DFT results

Mg10Al3O4(NH)2(CN2)8F (space group R3m) by r2SCAN+rVV10 → volume 10.4 Å³ per atom
Cu3Ti2Ta2O12 (space group Pn-3) by r2SCAN+U → volume 10.8 Å³ per atom
Lu15W8MoO48 (space group P1) by HSEsol → volume 11.7 Å³ per atom
NaCa3MgOs2Si2 (space group P4/nmm) by r2SCAN+rVV10 → volume 24.9 Å³ per atom
KHf4Si6Te2 (space group Cmmm) by r2SCAN+rVV10 → volume 19.8 Å³ per atom
CaSeO3 (space group P21/c) by r2SCANh → volume 14.1 Å³ per atom
Rb7LiHf22Te48 (space group P1) by r2SCAN+rVV10 → volume 33.8 Å³ per atom
Mo5O12 (space group P213) by DFT-HSE06 → volume 18.8 Å³ per atom